Calculated properties

clean Cu(111) compared with amorphous SiO2 with an OH density of 4.1 nm⁻², initial uptake of bis(cyclopentadienyl)cobalt after the inhibitor acetylacetone (enol) (100 Pa; a layer with a one-molecule gap in each cell wherever it stays), P_prec = 10 Pa by transition-state theory on optB88-vdW//r2SCAN+rVV10 (no better than guessing on published processes) (remark: r2SCAN+rVV10 missed its lab check on sticking probabilities; first steps on ideal surfaces, not a film's selectivity; one patch of a glass that a learned potential made; the slab has a lower form; this approach missed its lab check on selectivity; uptake on Cu(111) is rough) → log10 of the uptake selectivity for Cu(111) over SiO2 (ratio of rates) at 150 °C 2.2, log10 of the uptake selectivity for Cu(111) over SiO2 (ratio of rates) at 250 °C 0.6, log10 of the uptake selectivity for Cu(111) over SiO2 (ratio of rates) at 350 °C -0.5